GaBAsSb in R3m by PBE+D3 => computed smallest direct gap 0.778 eV
4H-zinc monosulfide, starting from P63mc structure 2 by r²SCAN => computed smallest direct gap 2.757 eV [lab value: band gap = 3.85 eV (4H)]
KAlO2 (potassium metaaluminate) in Fd-3m by SCAN => computed smallest direct gap 3.507 eV
SnO2 in P3221 by PBE => computed smallest direct gap 1.822 eV [lab value: SnO2 (rutile, P42/mnm): band gap = 3.5 eV]